Calculated properties

Formula & Symmetry & Case & Theory & Defect formation energy at mid-gap under the most favorable growth conditions [eV] \\
\hline
PX-phase PbTiO$_{3}$ & - & Sc$_{\mathrm{Ti}}$ & the study of a defect (r2SCAN, against HSE06's band edges, with one trapped carrier's self-interaction removed) & 0.26 \\
Mg$_{2}$TeSe & #160 & Si$_{\mathrm{Se}}$ & the study of a defect (r2SCAN+rVV10, against HSE06's band edges) & 2.68 \\